formula & symmetry & system & method & remark & DOS near EF (about ±0.4 eV) [states/eV per atom] \\
\hline
L12 Ag₃In & - & Al at the In position, 1/8 substitution & HSE03 & doubtful & 0.294 \\
LaPd₂Al₄Si & P4/nmm & Cu at the Pd position (5-fold site), 1/8 substitution & DFT-r2SCAN & - & 0.329 \\
Zr₆RhBi₂ & P6̄2m & Ag at the Bi position, 1/6 substitution & DFT-HSE06 & - & 0.652 \\
HfTaPd₆ & P6₃/mmc & - & MS-B86bl & - & 0.320 \\